Calculated properties

Ga2P2Sr (space group R-3m)
functional: Boltzmann equation in r2SCAN
coherence fraction κC/(κP + κC) at 300 K from r2SCAN BTE calculations: 0.98 %
ratio of maximum to minimum directional lattice thermal conductivity at 300 K from the Boltzmann transport equation with the r2SCAN functional: 1.18
lattice thermal conductivity along the least conductive direction at 300 K (BTE, r2SCAN): 9.88 W/m-K
average phonon broadening relative to mode frequency at 300 K from the BTE with the r2SCAN functional: 1.06 %
orientationally averaged κ_lat at 300 K from r2SCAN: 11.0 W/m-K

FeIr4 (space group I4/m)
functional: PBEsol
phonon-limited current spin polarization P, maximized over direction: 0.00 %
magnitude of the mean phonon-limited current spin polarization: 0.00 %
phonon-limited electrical resistivity at 300 K in the lowest-resistivity direction: 25.32 uOhm cm

C2N3Sc8 (space group C2/m), (20-1)-oriented surface
functional: r²SCAN
surface formation energy: 1.3 J/m^2

Ca2CuPt2 (space group Immm)
functional: r²SCAN
product λ⟨ω²⟩ of EPC constant and mean square phonon frequency: 40.1 meV²
r2SCAN logarithmically averaged phonon energy ħω_log: 11.3 meV

GeO5Sr3 (space group P4/ncc)
functional: HSE06
calculated VBM–CBM gap: 4.6 eV

CuNb2Si2 (space group P4/mbm), (100)-oriented surface
functional: r²SCAN
work function φ: 4.3 eV

CaMoN2 (space group P63/mmc)
functional: r²SCAN
bulk elastic modulus: 235 GPa

monoclinic Li2O3Sn (space group C2/c)
functional: r2SCANh
net magnetic moment μ: 0.0 μ_B/atom

Cd4SeTe3 (space group Pmm2)
functional: r2SCAN+rVV10
phonon thermal conductivity κph in the direction where it is highest, from the Boltzmann equation with r2SCAN at 300 K: 3.91 W/m-K
gain in phonon thermal conductivity at 300 K on removing isotope scattering (r2SCAN with a dispersion correction): 0.9 %

Li2CdSnSe4 (space group Pmn21)
functional: r2SCAN+rVV10
E_f: -0.9 eV per atom

Pb3SnTe4 (space group Cmmm), temperature: 300
functional: r2SCAN+rVV10
lattice thermal conductivity κL in the c direction at 300 K from the phonon BTE with the r2SCAN functional: 1.12 W/m-K

bcc Nb
functional: r²SCAN
bulk elastic modulus: 176 GPa
measured: bulk modulus = 170 GPa (bcc)

BaNb4O6 (space group P4/mmm)
functional: r²SCAN
bulk elastic modulus: 203 GPa

AlGd3S7Zn (space group P63)
functional: HSE06
calculated VBM–CBM gap: 3.2 eV

SbAs3Te6 (space group Cm)
functional: HSE06
calculated VBM–CBM gap: 0.7 eV

AsInO3 (space group Pnma)
functional: PBE0
high-frequency relative permittivity: 4.39
frequency of the lowest Γ-point optical mode: 88 cm⁻¹
wavenumber of the highest vibrational mode at the Brillouin zone center with TO–LO splitting: 760 cm⁻¹